First-principles data

cubic ordered Ge₀.₆₂₅Si₀.₃₇₅ (space group #215); r2SCAN; B_0 81 GPa
rhombohedral CsBO₂ (space group #167); r2SCAN; B_0 27 GPa
tetragonal Mg₅Bi₂Te₂ (space group #115); r2SCAN+rVV10; B_0 37 GPa
KGaGeSe4 (space group I-4); r2SCAN+rVV10; B_0 21 GPa
tetragonal ZrFe₄Al₈ (space group #139); r2SCAN; B_0 128 GPa
monoclinic Hf₅NbC₆ (space group #12); r2SCAN; B_0 258 GPa
tetragonal MgIrAl₂ (space group #123); r2SCAN+rVV10; B_0 108 GPa
hexagonal LiSr₂AsSe (space group #194); r2SCAN+rVV10; B_0 45 GPa
orthorhombic Ta₂Ni₂₃CuIn₄Te₄ (space group #38); r2SCAN; B_0 143 GPa
monoclinic CuGeSiO₅ (space group #14); r2SCAN+U+rVV10; B_0 91 GPa
monoclinic K₂ZnCoO₄ (space group #7); r2SCAN; B_0 53 GPa
orthorhombic CaSnN₂ (space group #33); r2SCAN+rVV10; B_0 98 GPa
trigonal ZnReSbO₇ (space group #147); r2SCAN+rVV10; B_0 60 GPa
monoclinic Zr₉Ga₂C₆ (space group #12); r2SCAN; B_0 126 GPa
hexagonal CaSi₂ (space group #194); r2SCAN; B_0 62 GPa
KLaIn2Pb2 (space group I4/mmm); r2SCAN+rVV10; B_0 39 GPa
monoclinic Cu₃Te₂ (space group #11); r2SCAN; B_0 50 GPa
Cu2CdGeTe2Se2 (space group C2); r2SCAN+rVV10; B_0 60 GPa
rhombohedral KZr₅O₂N₄ (space group #166); r2SCAN; B_0 186 GPa
tetragonal Y₂CoOs₃Si₄ (space group #115); r2SCAN; B_0 171 GPa
trigonal LiB₃₂N₃₂ (space group #164); r2SCAN+rVV10; B_0 148 GPa
monoclinic BiSb₃S₆ (space group #11); r2SCAN+rVV10; B_0 35 GPa
monoclinic La₂OTe₂ (space group #14); r2SCAN; B_0 40 GPa
orthorhombic YOsIr (space group #38); r2SCAN; B_0 217 GPa
Tc3Ge2As (space group Pnma); r2SCAN+rVV10; B_0 210 GPa
magnesiochromite (MgCr₂O₄); r2SCAN; B_0 188 GPa; vs experimental value: bulk modulus 189 GPa (spinel)
CoPdGe2 (space group Pmc21); r2SCAN; B_0 138 GPa
trigonal Sr₉Lu₃ScGa₂O₁₈ (space group #165); r2SCAN; B_0 107 GPa
Ge3Mo2O12 (space group P2/m); r2SCAN+rVV10; B_0 96 GPa
orthorhombic HfZr₂CTe (space group #63); r2SCAN; B_0 131 GPa
rhombohedral CaTiO₃ (space group #148); r2SCAN+U; B_0 151 GPa; vs experimental value: CaTiO3 (perovskite, Pnma): bulk modulus 177 GPa (isotropic aggregate)
orthorhombic Li₆O₂Te (space group #62); r2SCAN; B_0 48 GPa